## neutral Si–Ge bond hydrolysis in SiH(GeH3)(SiH3)–GeH3 (SiGe cluster model) in water, neat H₂O, associative path, 3 added explicit H₂O
LC-ωPBE-D3(BJ)/SMD//B3LYP-D4 results
remark: this method missed its lab check; no saddle was found, so a constrained structure stands in for it
Gibbs energy of the second transition state relative to the separated reactants (Si-Ge breaks, 25 °C): 137.0 kJ/mol

## H2F3⁻-mediated Si–N bond breaking in the Si(NHSiH3)2(OH)-NHSiH3 cluster model of silicon nitride in water, 3 additional explicit water molecules, 1 M etchant, associative mechanism
PBE0-D3(BJ)/SMD//B3LYP-D4 results
remark: this method missed its lab check; in ωB97M-V/SMD it lies below a neighboring minimum, so is no barrier from that side
Gibbs energy of the second transition state relative to the separated reactants (Si-N breaks, 25 °C): 16.8 kJ/mol

## the aqueous cleavage of the Si-Ge bond of Si(OSiH3)2(GeH3)-GeH3 (a cluster model of SiGe under its native oxide) by water, 3 further explicit waters, in pure water, direct path with no adduct
r2SCAN-D4/SMD//B3LYP-D4 results
remark: this method missed its lab check; in ωB97M-V/SMD it lies below a neighboring minimum, so is no barrier from that side
Gibbs energy of the second transition state relative to the separated reactants (H transfer, 25 °C): 32.8 kJ/mol

## Si–Cl bond rupture by F⁻(aq) in the post-halogen-etch silicon model cluster Si(SiH3)3–Cl, 2 additional explicit water molecules, 1 M etchant, associative mechanism
ωB97M-V/SMD//B3LYP-D4 results
remark: this method missed its lab check; no saddle was found, so a constrained structure stands in for it
Gibbs energy of the second transition state relative to the separated reactants (Si-Cl breaks, 25 °C): 3.0 kJ/mol

## Ge(SiH3)(OH)2-SiH3 + HOCl reaction in water (Ge–Si bond oxidation, cluster model of SiGe), 3 additional explicit water molecules, 1 M etchant, stepwise oxidation
ωB97M-V/C-PCM//B3LYP-D4 results
remark: this method missed its lab check; in ωB97M-V/SMD it lies below a neighboring minimum, so is no barrier from that side
Gibbs energy of the second transition state relative to the separated reactants (H transfer, 25 °C): 38.1 kJ/mol

## aqueous cleavage of the Sn-O bond of Sn(OH)3-OZn(OH)(H2O)2 (a cluster model of an oxide of In, Ga, Zn or Sn, such as IGZO or ITO) by HF2⁻, microsolvated by 3 extra waters, 1 mol/L etchant, metal binds the entering ligand first
ωB97M-V/SMD//B3LYP-D4 results
remark: this method missed its lab check; in ωB97M-V/SMD it lies below a neighboring minimum, so is no barrier from that side; includes the metal's uptake of water; the metal may hold too few waters; forms with a further bridge, which can be much lower, were left out
Gibbs energy of the second transition state relative to the separated reactants (H transfer, 25 °C): -79.7 kJ/mol

## aqueous SiH2(GeH3)-GeH3 + F⁻ reaction (Si–Ge cleavage, SiGe cluster model), 3 additional explicit water molecules, 1 M etchant, associative mechanism
LC-ωPBE-D3(BJ)/SMD//B3LYP-D4 results
remark: this method missed its lab check; no saddle was found, so a constrained structure stands in for it
Gibbs energy of the second transition state relative to the separated reactants (Si-Ge breaks, 25 °C): 96.6 kJ/mol
Gibbs energy of the third transition state relative to the separated reactants (Si-O forms, 25 °C): 101.3 kJ/mol

## silicon–bromine bond cleavage in SiH3-Br by HF under aqueous conditions, 3 additional explicit water molecules, 1 M etchant, associative mechanism
DLPNO-CCSD(T)/CBS//B3LYP-D4 plus ωB97M-V/SMD solvation results
remark: this method missed its lab check; no saddle was found, so a constrained structure stands in for it
Gibbs energy of the second transition state relative to the separated reactants (Si-Br breaks, 25 °C): 21.2 kJ/mol

## neutral Si–O bond hydrolysis in Si(OSiH3)F2–OSiH3 (SiO2 cluster model) in water, neat H₂O, associative path, 3 added explicit H₂O
DLPNO-CCSD(T)/CBS//B3LYP-D4 plus ωB97M-V/SMD solvation results
remark: this method missed its lab check; in ωB97M-V/SMD it lies below a neighboring minimum, so is no barrier from that side
Gibbs energy of the second transition state relative to the separated reactants (H transfer, 25 °C): 42.5 kJ/mol

## the aqueous cleavage of the Si-O bond of Si(NH2)(OH)2-OSiH3 (a cluster model of silicon oxynitride) by H3PO4, 3 further explicit waters, etchant at 1 mol/L, associative path
ωB97M-V/C-PCM//B3LYP-D4 results
remark: this method missed its lab check; in ωB97M-V/SMD it lies below a neighboring minimum, so is no barrier from that side
Gibbs energy of the second transition state relative to the separated reactants (H transfer, 25 °C): 21.6 kJ/mol

## aqueous-phase scission of the silicon–germanium bond in SiH2(OH)-Ge(GeH3)3 (a molecular model for SiGe) by the HF2⁻ ion, 3 additional explicit water molecules, 1 M etchant, associative mechanism
LC-ωPBE-D3(BJ)/SMD//B3LYP-D4 results
remark: this method missed its lab check; in ωB97M-V/SMD it lies below a neighboring minimum, so is no barrier from that side; the vibrations don't confirm a saddle
Gibbs energy of the second transition state relative to the separated reactants (Si-Ge breaks, 25 °C): 61.2 kJ/mol

## the aqueous oxidation of the Ga-P bond of Ga(OH)2(H2O)-PH2 (a cluster model of GaP) by Br2, 3 further explicit waters, etchant at 1 mol/L, multistep oxidation
LC-ωPBE-D3(BJ)/SMD//B3LYP-D4 results
remark: this method missed its lab check; no saddle was found, so a constrained structure stands in for it; includes the metal's uptake of water; the metal may hold too few waters
Gibbs energy of the second transition state relative to the separated reactants (P-Br forms, 25 °C): -154.8 kJ/mol

## aqueous-phase scission of the silicon–nitrogen bond in Si(CH3)(NH2)2-NHSiH3 (a molecular model for SiCN) by the HF2⁻ ion, 3 additional explicit water molecules, 1 M etchant, associative mechanism
ωB97M-V/C-PCM//B3LYP-D4 results
remark: this method missed its lab check; in ωB97M-V/SMD it lies below a neighboring minimum, so is no barrier from that side
Gibbs energy of the second transition state relative to the separated reactants (2 H transfers, 25 °C): 59.5 kJ/mol
Gibbs energy of the third transition state relative to the separated reactants (H transfer, 25 °C): 56.2 kJ/mol

## H3PO4-induced Si–N bond scission at the Si(NH2)2-NH unit of the silicon nitride model ring Si(NH2)2NH(SiH2NH)2 in water, 3 additional explicit water molecules, 1 M etchant, associative mechanism
ωB97M-V/C-PCM//B3LYP-D4 results
remark: this method missed its lab check; in ωB97M-V/SMD it lies below a neighboring minimum, so is no barrier from that side
Gibbs energy of the second transition state relative to the separated reactants (H transfer, 25 °C): -10.3 kJ/mol

## aqueous cleavage of the Si-F bond of Si(OSiH3)3-F (a cluster model of fluorinated SiO2) by water (helped by NH4⁺), 3 additional explicit water molecules, 1 M etchant, associative mechanism
ωB97M-V/SMD//B3LYP-D4 results
remark: this method missed its lab check; in ωB97M-V/SMD it lies below a neighboring minimum, so is no barrier from that side
Gibbs energy of the second transition state relative to the separated reactants (H transfer, 25 °C): 58.4 kJ/mol

## OH⁻-mediated Si–N bond breaking in the Si(NH2)3-NHSi(NH2)3 cluster model of silicon nitride in water, 3 additional explicit water molecules, 1 M etchant, associative mechanism
ωB97M-V/C-PCM//B3LYP-D4 results
remark: this method missed its lab check; in ωB97M-V/SMD it lies below a neighboring minimum, so is no barrier from that side
Gibbs energy of the second transition state relative to the separated reactants (H transfer, 25 °C): 54.5 kJ/mol

## aqueous cleavage of the Si-F bond of Si(OH)3-F by water (helped by F⁻), 3 additional explicit water molecules, 1 M etchant, associative mechanism
LC-ωPBE-D3(BJ)/SMD//B3LYP-D4 results
remark: this method missed its lab check; the vibrations don't confirm a saddle
Gibbs energy of the second transition state relative to the separated reactants (H transfer, 25 °C): 33.9 kJ/mol

## the aqueous cleavage of the In-O bond of In(OH)F(H2O)-OIn(OH)2(H2O) (a cluster model of In2O3) by H2O2 (keeping its O-O bond), 3 further explicit waters, etchant at 1 mol/L, a path on which the metal first binds the new group
ωB97M-V/C-PCM//B3LYP-D4 results
remark: this method missed its lab check; in ωB97M-V/SMD it lies below a neighboring minimum, so is no barrier from that side; includes the metal's uptake of water; the metal may hold too few waters; forms with a further bridge, which can be much lower, were left out
Gibbs energy of the second transition state relative to the separated reactants (H transfer, 25 °C): -64.5 kJ/mol

## H3O⁺-assisted cleavage of the Ge–O bond by HF in water for the GeCl3-OGeH3 cluster model of GeO2, microsolvated by 3 additional H2O, c(preassociated etchant) = 1 mol/L, associative path
ωB97M-V/SMD//B3LYP-D4 results
remark: this method missed its lab check; in ωB97M-V/SMD it lies below a neighboring minimum, so is no barrier from that side
Gibbs energy of the second transition state relative to the separated reactants (H transfer, 25 °C): 33.7 kJ/mol

## H3O⁺-assisted cleavage of the Si–O bond by HF in water for the Si(OSiH3)2Cl-OSiH3 cluster model of SiO2, microsolvated by 3 additional H2O, c(preassociated etchant) = 1 mol/L, associative path
ωB97M-V/SMD//B3LYP-D4 results
remark: this method missed its lab check; in ωB97M-V/SMD it lies below a neighboring minimum, so is no barrier from that side
Gibbs energy of the second transition state relative to the separated reactants (H transfer, 25 °C): 49.9 kJ/mol
Gibbs energy of the third transition state relative to the separated reactants (Si-O breaks, 25 °C): 47.4 kJ/mol

## the aqueous cleavage of the Ge-O bond of GeH2(SiH3)-OH (a cluster model of SiGe) by acid hydrolysis with H3O⁺, 3 further explicit waters, etchant at 1 mol/L, associative path
ωB97M-V/SMD//B3LYP-D4 results
remark: this method missed its lab check; no saddle was found, so a constrained structure stands in for it
Gibbs energy of the second transition state relative to the separated reactants (Ge-O breaks, 25 °C): 30.4 kJ/mol

## the aqueous cleavage of the Ga-As bond of Ga(OH)2(H2O)-AsH2 (a cluster model of GaAs) by OH⁻, no further explicit waters, etchant at 1 mol/L, hydrolysis
ωB97M-V/SMD//B3LYP-D4 results
remark: this method missed its lab check; in ωB97M-V/SMD it lies below a neighboring minimum, so is no barrier from that side; includes the metal's uptake of water; the metal may hold too few waters; with so few waters the separated reactants lie too high, so the etchant seems too reactive
Gibbs energy of the second transition state relative to the separated reactants (H transfer, 25 °C): -19.2 kJ/mol

## the aqueous cleavage of the Ge-O bond of Ge(GeH3)3-OGeH3 (a cluster model of germanium's native oxide) by OH⁻, 3 further explicit waters, etchant at 1 mol/L, associative path
LC-ωPBE-D3(BJ)/SMD//B3LYP-D4 results
remark: this method missed its lab check; no saddle was found, so a constrained structure stands in for it
Gibbs energy of the second transition state relative to the separated reactants (Ge-O breaks, 25 °C): 37.0 kJ/mol

## hydrolytic cleavage of the silicon–carbon bond of the low-k organosilicate model compound Si(CH3)2(OH)-CH3 by H3O⁺ in aqueous acid, 3 additional explicit water molecules, 1 M etchant, dissociative pathway
DLPNO-CCSD(T)/CBS//B3LYP-D4 plus ωB97M-V/SMD solvation results
remark: this method missed its lab check; in ωB97M-V/SMD it lies below a neighboring minimum, so is no barrier from that side; probably too high, as the hydronium must stay beside the bond
Gibbs energy of the second transition state relative to the separated reactants (H transfer, 25 °C): 119.4 kJ/mol